Simulation summary

crystal & case & functional & quadrupole coupling eQVzz/h of ¹¹B [MHz] & field-gradient asymmetry η & net spin on the atom (in its Voronoi cell) [electrons] & net s spin on the atom (in its PAW sphere) [electrons] & net p spin on the atom (in its PAW sphere) [electrons] \\
\hline
zincblende BN & Si_B-V_B complex, charge 0, spin 1, about Cs symmetry, nucleus: B with 4 N at 1.50 to 1.58 Å, 3.09 Å from the atom with the most spin, mean of 2 alike & HSE06 & -0.58 & 0.32 & -0.007 & -0.003 & -0.011 \\